Computed values

With r2SCAN meta-GGA, we obtain for Ni12IrPt3 (space group P4/mmm) a magnetization M of 0.75 Bohr magnetons per atom.

Calculations on GaMgO4V (space group P4_1) with r²SCAN+U shifted to the HSE06 gap yield an ordinary refractive index at 589 nm of 1.93 and an index of refraction along c at a wavelength of 589 nm of 2.00.